First-principles data

Compound, System, Theory, Remark, Free energy rise between the two structures that determine the ωB97M-V barrier (25 °C) [kJ/mol]
oxidation by aqueous HO2⁻ of the Si-Si bond at a (100)-like Si(OH)F-Si edge site of the H-terminated Si10 cage model of silicon, "reactants plus 3 explicit H2O, etchant conc. 1 M, multistep oxidative route", B3LYP-D4/C-PCM, "this method missed its lab check; rough, as its top isn't a saddle", 41.8
"the aqueous cleavage of the Sn-O bond of Sn(OH)3-OIn(OH)2(H2O) (a cluster model of an oxide of In, Ga, Zn or Sn, such as IGZO or ITO) by HF", "3 further explicit waters, etchant at 1 mol/L, a path on which the metal first binds the new group", B3LYP-D4/C-PCM, "this method missed its lab check; the metal has fewer neighbors than in many solids, so may react far more easily than its film; the metal may hold too few waters; ωB97M-V's barriers on metals are below measured ones; forms with a further bridge, which can be much lower, were left out", 50.0
aqueous oxidation of the Si-C bond of Si(OH)3-CH2SiH3 (a cluster model of SiC or SiCO) by peracetic acid, "reactants plus 3 explicit H2O, etchant conc. 1 M, multistep oxidative route", B3LYP-D4/C-PCM, this method missed its lab check, 129.0
cleavage of the Si-N bond in Si(NH2)3-NHSiH3 (a Si3N4 model cluster) by aqueous F⁻, "associative pathway, 3 additional explicit waters, etchant concentration 1 mol/L", B3LYP-D4/C-PCM, this method missed its lab check; ωB97M-V's Si-N barriers are far below those from measured etch rates, 99.0
Ge-Si bond breaking by HF2⁻(aq) in SiGe modeled as a GeH(OH)2-SiH3 cluster, "extra explicit H2O: 3, etchant: 1 mol/L, pathway: direct, no adduct", B3LYP-D4/C-PCM, this method missed its lab check; ωB97M-V's barriers for Ge and SiGe are far above those from measured etch rates, 160.6
the aqueous cleavage of the Si-N bond of Si(CH3)3-NHSiH3 (a cluster model of SiCN) by HF with H3O⁺, "3 further explicit waters, etchant at 1 mol/L, its parts already together, direct path with no adduct", B3LYP-D4/C-PCM, this method missed its lab check; ωB97M-V's Si-N barriers are far below those from measured etch rates, 42.9
the aqueous cleavage of the Si-Si bond of Si(AsH2)(SiH3)(OH)-SiH3 (a cluster model of silicon with arsenic) by OH⁻, "3 further explicit waters, etchant at 1 mol/L, associative path", B3LYP-D4/C-PCM, this method missed its lab check, 70.0
the aqueous cleavage of the Al-O bond of [Al(OH)3-OSi(OH)3]⁻ (a cluster model of a silicate of Al) by F⁻, "3 further explicit waters, etchant at 1 mol/L, a path on which the metal first binds the new group", B3LYP-D4/C-PCM, "this method missed its lab check; continuum solvation is poor at so high a charge; the metal has fewer neighbors than in many solids, so may react far more easily than its film; the metal may hold too few waters; ωB97M-V's barriers on metals are below measured ones; forms with a further bridge, which can be much lower, were left out", 49.5